DFT results

- AlZr2NbO8 in I-4, tetragonal: DFT-PBEsol average volume per atom 10.5 Å^3/atom